orthorhombic Bi2Ca2O7 (Imma), (110) surface plane, outermost layer half a layer of O, subsurface O and 2 O, from the bulk band edges; HSE06; ionisation energy 8.0 eV